Cs<sub>2</sub>PdH<sub>4</sub> in P4<sub>2</sub>/mnm / DFT (LDA) / mean atomic volume: 21.8 Å³/atom